Formula  Symmetry  Functional  Computed electronic band gap [eV]
Bi3InS6  R3m, No. 160  HSE06+D3  1.27
Sc2GeO2  I4/mmm, No. 139  r2SCAN meta-GGA  0.00